{"compound": "near-interfacial V_O in a stack of nitrided SiO2 on the polar basal planes of 4H-SiC", "system": "2.3 Å into the amorphous SiO2 from interface 1, the Si face, (0001), of 4H-SiC against nitrided SiO2, total charge 0, reaction: among the atoms of Si-Si + HF, a step that breaks Si-Si and F-H and forms Si-H, Si-H and Si-F", "method": "HISS", "remark": "one path at one site in one model; a more direct path may be much lower; not checked against measurements", "apparent activation energy relative to the separated neutral site and gas-phase HF [eV]": 1.80}